{"formula": "ruthenium monosilicide", "sg": "Pm-3m", "case": "Ti_Ru defect", "xc": "optB86b-vdW on r2SCAN geometries", "μ(Ti) [Bohr magnetons]": 0}